DFT results

Within r²SCAN, orthorhombic C3Ge3Si2 in Fmm2, No. 42 is found to have a formation energy of 0.3 eV/atom.